First-principles data

At the rev-vdW-DF2 level, an adlayer of N(CH3)2 on N-terminated ε-TaN(10-11) (1.12 nm² cell) (remark: a forced packing, past saturation) shows a work function (6.3 per nm²) of 3.41 eV, a mean Bader charge per adsorbate (6.3 per nm²) of -0.53 e, a work function (7.1 per nm²) of 3.62 eV and a mean Bader charge per adsorbate (7.1 per nm²) of -0.54 e. At the rev-vdW-DF2 level, an adlayer of CH2CHCH2 on Al/Co-terminated CoAl(110) (0.91 nm² cell) shows a work function (4.4 per nm²) of 3.82 eV, a mean Bader charge per adsorbate (4.4 per nm²) of -0.58 e, a work function (6.6 per nm²) of 4.21 eV and a mean Bader charge per adsorbate (6.6 per nm²) of -0.52 e. According to rev-vdW-DF2, an adlayer of Cp on Mo/N-terminated β-Mo2N(001) (lateral cell area: 1.62 nm²) (remark: a forced packing, past saturation; the program warned about an electronic state) has a work function (4.3 per nm²) of 3.99 eV, a mean Bader charge per adsorbate (4.3 per nm²) of -0.57 e, a work function (5.6 per nm²) of 3.98 eV and a mean Bader charge per adsorbate (5.6 per nm²) of -0.49 e. According to r2SCAN+rVV10, pseudomorphic osmium on gold (100) (3 monolayers) has a work function of 5.17 eV, a shortest distance from the first layer to substrate Au of 2.84 Å, a Bader charge per atom of the first layer of 0.10 e, a magnitude of the top layer's Hirshfeld spin moment per atom of 0.87 μB and a top layer's d-band centre relative to the Fermi level of -1.31 eV. At the r2SCAN+rVV10 level, a tantalum film strained to the in-plane lattice constant of bare MgO(100) (coverage of 1 monolayer) shows a work function of 4.85 eV, a shortest distance from the first layer to substrate O of 2.21 Å, a Bader charge per atom of the first layer of -0.05 e, a magnitude of the top layer's Hirshfeld spin moment per atom of 0.40 μB and a top layer's d-band centre relative to the Fermi level of 0.88 eV. According to rev-vdW-DF2, CO adsorbed on Al-terminated γ-TiAl(110) (lateral cell area: 1.37 nm²) has a work function (10.2 per nm²) of 5.42 eV, a mean Bader charge per adsorbate (10.2 per nm²) of -1.06 e, a work function (13.1 per nm²) of 5.25 eV, a mean Bader charge per adsorbate (13.1 per nm²) of -0.77 e, a work function (16.1 per nm²) of 5.17 eV and a mean Bader charge per adsorbate (16.1 per nm²) of -0.71 e. At the rev-vdW-DF2//r2SCAN+rVV10 level, H-covered Ir(111) at a coverage of 11.8 H atoms/nm², starting from the clean surface (A = 0.76 nm² per surface cell) (remark: r2SCAN+rVV10 missed its lab check on level shifts) shows a work function of 5.36 eV and a change in work function from the unmodified surface of -0.41 eV. According to rev-vdW-DF2, SiCl adlayer on Si-terminated C54-TiSi₂(111) (lateral cell area: 1.36 nm²) (remark: the surface itself rearranges) has a work function (2.9 per nm²) of 5.34 eV, a mean Bader charge per adsorbate (2.9 per nm²) of -0.25 e, a work function (4.4 per nm²) of 5.41 eV, a mean Bader charge per adsorbate (4.4 per nm²) of -0.25 e, a work function (8.8 per nm²) of 5.62 eV and a mean Bader charge per adsorbate (8.8 per nm²) of -0.16 e. According to r2SCAN+rVV10, pseudomorphic tantalum on rhodium (110) (3 monolayers) (remark: the slab's magnetism may be an artefact) has a work function of 4.16 eV, a shortest distance from the first layer to substrate Rh of 2.68 Å, a Bader charge per atom of the first layer of 0.79 e, a magnitude of the top layer's Hirshfeld spin moment per atom of 0.42 μB and a top layer's d-band centre relative to the Fermi level of 0.96 eV. According to rev-vdW-DF2, PF₃ adlayer/MoSi₂(10-11) (hexagonal phase, Si-terminated) (lateral cell area: 1.07 nm²) has a work function (0.9 per nm²) of 5.24 eV, a mean Bader charge per adsorbate (0.9 per nm²) of -0.31 e, a work function (1.9 per nm²) of 5.33 eV, a mean Bader charge per adsorbate (1.9 per nm²) of -0.28 e, a work function (2.8 per nm²) of 5.36 eV and a mean Bader charge per adsorbate (2.8 per nm²) of -0.25 e. At the rev-vdW-DF2 level, Si-terminated Mo₅Si₃(110) with an adlayer of CH₃O (lateral cell area: 1.01 nm²) shows a work function (6.0 per nm²) of 3.59 eV, a mean Bader charge per adsorbate (6.0 per nm²) of -0.69 e, a work function (8.0 per nm²) of 3.59 eV, a mean Bader charge per adsorbate (8.0 per nm²) of -0.71 e, a work function (9.0 per nm²) of 3.44 eV and a mean Bader charge per adsorbate (9.0 per nm²) of -0.72 e. According to rev-vdW-DF2, an adlayer of atomic Cl on Si-terminated NiSi2(111) (1.15 nm² cell) (remark: the surface itself rearranges) has a work function (8.7 per nm²) of 5.73 eV, a mean Bader charge per adsorbate (8.7 per nm²) of -0.68 e, a work function (9.5 per nm²) of 5.68 eV, a mean Bader charge per adsorbate (9.5 per nm²) of -0.68 e, a work function (11.3 per nm²) of 5.58 eV and a mean Bader charge per adsorbate (11.3 per nm²) of -0.67 e. According to r2SCAN+rVV10, pseudomorphic cobalt on rhodium (100) (coverage of 1 monolayer) has a work function of 4.27 eV, a shortest distance from the first layer to substrate Rh of 2.54 Å, a Bader charge per atom of the first layer of 0.24 e, a magnitude of the top layer's Hirshfeld spin moment per atom of 2.18 μB and a top layer's d-band centre relative to the Fermi level of -1.75 eV. At the rev-vdW-DF2//r2SCAN+rVV10 level, Cl-covered Al(110) at a coverage of 13.3 Cl atoms/nm², starting from the clean surface (A = 0.90 nm² per surface cell) (remark: a rebuilt layer, which a real surface needn't reach; r2SCAN+rVV10 missed its lab check on level shifts) shows a work function of 5.67 eV and a change in work function from the unmodified surface of 1.41 eV. At the rev-vdW-DF2 level, Al-terminated Al₃Ta(110) with an adlayer of N(CH₃)₃ (lateral cell area: 1.4 nm²) shows a work function (0.7 per nm²) of 3.23 eV, a mean Bader charge per adsorbate (0.7 per nm²) of -0.11 e, a work function (1.4 per nm²) of 2.66 eV, a mean Bader charge per adsorbate (1.4 per nm²) of -0.13 e, a work function (2.2 per nm²) of 2.25 eV and a mean Bader charge per adsorbate (2.2 per nm²) of -0.14 e. According to r2SCAN+rVV10, initially bare Ni(100), after adsorbing 8.3 S per nm² (0.96 nm² cell) (remark: this method missed its lab check on level shifts) has a work function of 5.32 eV and a change in work function from the unmodified surface of 0.27 eV. According to rev-vdW-DF2//r2SCAN+rVV10, the bare copper (111) facet (A = 0.66 nm² per surface cell) has a work function of 5.06 eV. According to r2SCAN+rVV10, pseudomorphic Au on Nb(100) (2 monolayers) has a work function of 4.42 eV, a shortest distance from the first layer to substrate Nb of 2.81 Å, a Bader charge per atom of the first layer of -0.62 e, a magnitude of the top layer's Hirshfeld spin moment per atom of 0.00 μB and a top layer's d-band centre relative to the Fermi level of -3.78 eV. At the r2SCAN level, an isolated 0.85 nm thick (100) slab of TiN in Fm-3m (4 ML thick) (remark: this method missed its lab check on elements' work functions) shows a work function of 2.64 eV. According to RPBE on rescaled r2SCAN geometries, an isolated 0.84 nm thick (0001) slab of VSi₂ in P6₂22 (4 ML thick) (remark: this method missed its lab check on elements' work functions) has a work function of 3.97 eV. At the rev-vdW-DF2 level, an adlayer of dmap on Al-terminated θ-CuAl2(001) (1.46 nm² cell, dmap: 1-dimethylamino-2-propoxide) (remark: the surface itself rearranges; may be far too high, as forms that rebuild the surface were set aside) shows a work function (4.8 per nm²) of 2.26 eV and a mean Bader charge per adsorbate (4.8 per nm²) of -0.96 e. According to RPBE on rescaled PBEsol geometries, a freestanding [0001]-oriented nanowire, 0.58 nm in diameter, of Co in P6₃/mmc (10-atom repeat unit) (remark: this method missed its lab check on elements' work functions) has a work function of 4.16 eV. According to PBEsol on rescaled r2SCAN geometries, a free-standing 1.78 nm thick (110) film of Mo in Im-3m (8 atomic layers, with 7.1 H atoms/nm² adsorbed in an ordered layer on the top face) (remark: this method missed its lab check on elements' work functions) has a work function (mean of the top and bottom faces) of 4.66 eV. At the r2SCAN level, a free-standing 0.84 nm thick (001) film of NiSi in Pnma (12 atomic layers, both faces Si-terminated and cut 0.59 Å above the next Ni layer, with 5.9 N atoms/nm² adsorbed in an ordered layer on the top face) (remark: this method missed its lab check on elements' work functions) shows a work function (mean of the top and bottom faces) of 4.70 eV. At the PBEsol on rescaled r2SCAN geometries level, a free-standing 0.91 nm diameter [100] nanowire of NiAl in Pm-3m (16 atoms per repeat, as Al8Ni8) (remark: this method missed its lab check on elements' work functions) shows a work function of 4.53 eV. At the r2SCAN+rVV10 level, an osmium film strained to the in-plane lattice constant of bare ZrN(100) (3 monolayers) shows a work function of 4.43 eV, a shortest distance from the first layer to substrate N of 2.09 Å, a Bader charge per atom of the first layer of -0.28 e, a magnitude of the top layer's Hirshfeld spin moment per atom of 0.11 μB and a top layer's d-band centre relative to the Fermi level of -1.79 eV. At the r2SCAN+rVV10 level, an inhibitor layer of HCOOH (bound by HCOOH → CHO2* + ½ H2) on bare W(110) (1.48 nm² cell, 0.7 molecules per nm²) shows a work function of 4.60 eV. At the RPBE on rescaled r2SCAN geometries level, a freestanding [001]-oriented nanowire, 0.55 nm in diameter, of TiSi in Pnma (8 atoms/cell, cell formula Ti₄Si₄) (remark: this method missed its lab check on elements' work functions) shows a work function of 3.93 eV. At the r2SCAN+rVV10 level, pseudomorphic gold on molybdenum (110) (3 monolayers) shows a work function of 5.33 eV, a shortest distance from the first layer to substrate Mo of 2.85 Å, a Bader charge per atom of the first layer of -0.26 e, a magnitude of the top layer's Hirshfeld spin moment per atom of 0.00 μB and a top layer's d-band centre relative to the Fermi level of -3.69 eV. At the r2SCAN+rVV10 level, an iron film strained to the in-plane lattice constant of bare TiC(100) (2 monolayers) shows a work function of 4.00 eV, a shortest distance from the first layer to substrate C of 1.90 Å, a Bader charge per atom of the first layer of 0.05 e, a magnitude of the top layer's Hirshfeld spin moment per atom of 3.18 μB and a top layer's d-band centre relative to the Fermi level of -1.11 eV. At the r2SCAN+rVV10 level, pseudomorphic niobium on palladium (111) (3 monolayers) (remark: the slab's magnetism may be an artefact) shows a work function of 5.16 eV, a shortest distance from the first layer to substrate Pd of 2.75 Å, a Bader charge per atom of the first layer of 0.38 e, a magnitude of the top layer's Hirshfeld spin moment per atom of 0.00 μB and a top layer's d-band centre relative to the Fermi level of 0.83 eV. According to RPBE on rescaled r2SCAN geometries, an isolated 0.44 nm thick (111) slab of Rh in Fm-3m (2 ML thick) (remark: this method missed its lab check on elements' work functions; the relaxation wasn't fully converged) has a work function of 4.99 eV.